First-principles data

ordered Sn0.5Si0.5O2 (Cmmm) ((001)-plane biaxial strain: +2%, cell clamped out of plane) was studied in PBEsol+D3(BJ), where its electron effective mass m* equals 0.25 m₀. YTi2NbO8 (yttrium titanium niobium oxide) (I-4) was studied in r2SCAN (remark: doubtful), where its electron effective mass m* equals 1.70 m₀.